First-principles data

Q: What does HISS give for an O vacancy with added 2 F near the interface of SiO2 on the polar faces of 4H-SiC (0.7 Å into the amorphous SiO2 from interface 2, the C face (000-1) of 4H-SiC against SiO2) (remark: one site in one model; a metastable level in HSE06; its depth differs with its charge; the same calculation in HSE06 missed its lab check)?
A: The 0/-1 trap level above the valence band edge of 4H-SiC is 2.99 eV and the -1/-2 trap level above the valence band edge of 4H-SiC is 2.95 eV.